At the r2SCAN+rVV10//rev-vdW-DF2 level, HI on Pt(111) (remark: the same calculation in rev-vdW-DF2 missed its lab check on binding energies; some starts fell apart, so it may be short-lived) shows a ΔG of adsorption at 200 °C and a pressure of 10 Pa, harmonic adsorbate model of 0.17 eV, a ΔG of adsorption at 300 °C and a pressure of 10 Pa, harmonic adsorbate model of 0.37 eV and a ΔG of adsorption at 400 °C and a pressure of 10 Pa, harmonic adsorbate model of 0.58 eV.

At the optB88-vdW//rev-vdW-DF2 level, CH$_{3}$CHCHC(CH$_{3}$)O on Al-terminated Ni$_{2}$Al$_{3}$(10$\bar{1}$1) (remark: the same calculation in rev-vdW-DF2 missed its lab check on binding energies) shows a ΔG of adsorption at 200 °C and a pressure of 10 Pa, harmonic adsorbate model of -1.81 eV, a ΔG of adsorption at 300 °C and a pressure of 10 Pa, harmonic adsorbate model of -1.51 eV and a ΔG of adsorption at 400 °C and a pressure of 10 Pa, harmonic adsorbate model of -1.21 eV.

According to optB88-vdW//rev-vdW-DF2, cyclo[CH$_{2}$CH$_{2}$CH$_{2}$CH$_{2}$CH$_{2}$]* on Al/Ru-terminated RuAl(110) (remark: the same calculation in rev-vdW-DF2 missed its lab check on binding energies) has a ΔG of adsorption at 200 °C and a pressure of 10 Pa, harmonic adsorbate model of 0.40 eV, a ΔG of adsorption at 300 °C and a pressure of 10 Pa, harmonic adsorbate model of 0.65 eV and a ΔG of adsorption at 400 °C and a pressure of 10 Pa, harmonic adsorbate model of 0.90 eV.

At the optB88-vdW//rev-vdW-DF2 level, SiH$_{3}$CH$_{3}$ on Si-terminated hexagonal MoSi$_{2}$(10$\bar{1}$1) (remark: the same calculation in rev-vdW-DF2 missed its lab check on binding energies) shows a ΔG of adsorption at 200 °C and a pressure of 10 Pa, harmonic adsorbate model of 0.65 eV, a ΔG of adsorption at 300 °C and a pressure of 10 Pa, harmonic adsorbate model of 0.85 eV and a ΔG of adsorption at 400 °C and a pressure of 10 Pa, harmonic adsorbate model of 1.06 eV.

At the r2SCAN+rVV10//rev-vdW-DF2 level, Ni(PF3)4 adsorbed on Al-terminated NiAl(100) (remark: the same calculation in rev-vdW-DF2 missed its lab check on binding energies; some starts fell apart, so it may be short-lived) shows a ΔG of adsorption at 200 °C and a pressure of 10 Pa, harmonic adsorbate model of 0.83 eV, a ΔG of adsorption at 300 °C and a pressure of 10 Pa, harmonic adsorbate model of 1.09 eV and a ΔG of adsorption at 400 °C and a pressure of 10 Pa, harmonic adsorbate model of 1.34 eV.

According to optB88-vdW//rev-vdW-DF2, c-C(CH$_{3}$)(SiI$_{3}$)CHCHCHCH adsorbed on HfSi(210) with Si termination (cell axes b < c < a) (remark: the same calculation in rev-vdW-DF2 missed its lab check on binding energies; an adsorbate has partly split; some starts fell apart, so it may be short-lived) has a ΔG of adsorption at 200 °C and a pressure of 10 Pa, harmonic adsorbate model of -1.00 eV, a ΔG of adsorption at 300 °C and a pressure of 10 Pa, harmonic adsorbate model of -0.70 eV and a ΔG of adsorption at 400 °C and a pressure of 10 Pa, harmonic adsorbate model of -0.40 eV.

According to rev-vdW-DF2, H$_{2}$ on Ir(100) (remark: this method missed its lab check on binding energies; some starts fell apart, so it may be short-lived) has a ΔG of adsorption at 200 °C and a pressure of 10 Pa, harmonic adsorbate model of 0.65 eV, a ΔG of adsorption at 300 °C and a pressure of 10 Pa, harmonic adsorbate model of 0.79 eV and a ΔG of adsorption at 400 °C and a pressure of 10 Pa, harmonic adsorbate model of 0.92 eV.

At the optB88-vdW//rev-vdW-DF2 level, ZrF4 adsorbed on Al-terminated D023-ZrAl3(110) (remark: the same calculation in rev-vdW-DF2 missed its lab check on binding energies) shows a ΔG of adsorption at 200 °C and a pressure of 10 Pa, harmonic adsorbate model of -0.89 eV, a ΔG of adsorption at 300 °C and a pressure of 10 Pa, harmonic adsorbate model of -0.62 eV and a ΔG of adsorption at 400 °C and a pressure of 10 Pa, harmonic adsorbate model of -0.35 eV.

According to optB88-vdW//rev-vdW-DF2, Cu(hfac)(vtms) adsorbed on Al/Cu-terminated θ-CuAl2(101) (hfac: hexafluoroacetylacetonate, vtms: vinyltrimethylsilane, SiC5H12) (remark: the same calculation in rev-vdW-DF2 missed its lab check on binding energies; some starts fell apart, so it may be short-lived) has a ΔG of adsorption at 200 °C and a pressure of 10 Pa, harmonic adsorbate model of -1.06 eV, a ΔG of adsorption at 300 °C and a pressure of 10 Pa, harmonic adsorbate model of -0.76 eV and a ΔG of adsorption at 400 °C and a pressure of 10 Pa, harmonic adsorbate model of -0.47 eV.

According to optB88-vdW//rev-vdW-DF2, CO on the mixed hafnium/nitrogen-terminated HfN (100) surface (remark: the same calculation in rev-vdW-DF2 missed its lab check on binding energies) has a ΔG of adsorption at 200 °C and a pressure of 10 Pa, harmonic adsorbate model of -0.11 eV, a ΔG of adsorption at 300 °C and a pressure of 10 Pa, harmonic adsorbate model of 0.11 eV and a ΔG of adsorption at 400 °C and a pressure of 10 Pa, harmonic adsorbate model of 0.33 eV.

According to rev-vdW-DF2, Al(N(CH3)2)2(iPr-amd) adsorbed on Al/Cu-terminated η2-CuAl(001) (axes b < c < a) (iPr-amd: N,N'-diisopropylacetamidinate) (remark: this method missed its lab check on binding energies) has a ΔG of adsorption at 200 °C and a pressure of 10 Pa, harmonic adsorbate model of -0.74 eV, a ΔG of adsorption at 300 °C and a pressure of 10 Pa, harmonic adsorbate model of -0.38 eV and a ΔG of adsorption at 400 °C and a pressure of 10 Pa, harmonic adsorbate model of -0.02 eV.

At the rev-vdW-DF2 level, C$_{2}$H$_{2}$ on Rh(100) (remark: this method missed its lab check on binding energies) shows a ΔG of adsorption at 200 °C and a pressure of 10 Pa, harmonic adsorbate model of -2.11 eV, a ΔG of adsorption at 300 °C and a pressure of 10 Pa, harmonic adsorbate model of -1.85 eV and a ΔG of adsorption at 400 °C and a pressure of 10 Pa, harmonic adsorbate model of -1.60 eV.

At the r2SCAN+rVV10//rev-vdW-DF2 level, HN(CH3)2 adsorbed on Ni/Si-terminated NiSi(010) (axes b < a < c) (remark: the same calculation in rev-vdW-DF2 missed its lab check on binding energies) shows a ΔG of adsorption at 200 °C and a pressure of 10 Pa, harmonic adsorbate model of -0.35 eV, a ΔG of adsorption at 300 °C and a pressure of 10 Pa, harmonic adsorbate model of -0.08 eV and a ΔG of adsorption at 400 °C and a pressure of 10 Pa, harmonic adsorbate model of 0.17 eV.

According to rev-vdW-DF2, SiH$_{3}$CH$_{3}$ on Si-terminated Mo$_{5}$Si$_{3}$(110) (remark: this method missed its lab check on binding energies; some starts fell apart, so it may be short-lived) has a ΔG of adsorption at 200 °C and a pressure of 10 Pa, harmonic adsorbate model of -0.05 eV, a ΔG of adsorption at 300 °C and a pressure of 10 Pa, harmonic adsorbate model of 0.20 eV and a ΔG of adsorption at 400 °C and a pressure of 10 Pa, harmonic adsorbate model of 0.45 eV.

At the RPBE//rev-vdW-DF2 level, SiH$_{2}$F$_{2}$ on the mixed silicon/titanium-terminated Ti$_{5}$Si$_{3}$ (0001) surface (remark: the same calculation in rev-vdW-DF2 missed its lab check on binding energies; the program warned about an electronic state) shows a ΔG of adsorption at 200 °C and a pressure of 10 Pa, harmonic adsorbate model of -0.25 eV, a ΔG of adsorption at 300 °C and a pressure of 10 Pa, harmonic adsorbate model of 0.02 eV and a ΔG of adsorption at 400 °C and a pressure of 10 Pa, harmonic adsorbate model of 0.28 eV.

At the r2SCAN+rVV10//rev-vdW-DF2 level, Ti(N(CH3)2)2Cl2 adsorbed on Si-terminated C49-TiSi2(021) (axes a < c < b) (remark: the same calculation in rev-vdW-DF2 missed its lab check on binding energies; some starts fell apart, so it may be short-lived) shows a ΔG of adsorption at 200 °C and a pressure of 10 Pa, harmonic adsorbate model of -0.18 eV, a ΔG of adsorption at 300 °C and a pressure of 10 Pa, harmonic adsorbate model of 0.16 eV and a ΔG of adsorption at 400 °C and a pressure of 10 Pa, harmonic adsorbate model of 0.50 eV.